Simulation summary

crystal & symmetry & case & method & remark & electric quadrupole interaction constant eQV_zz/h of O-17 [MHz] \\
\hline
monoclinic HfO2 & P21/c & Mg on Hf's site next to Ta on Hf's site, charge -2, spin 1/2, about C1 symmetry, nucleus: O with 3 Hf at 2.11 to 2.26 Å and 1 Ta at 2.21 Å, 2.21 Å from the atom with the most spin & r2SCAN on HSE06 geometries & the sign means little, as η is near 1 & 0.98 \\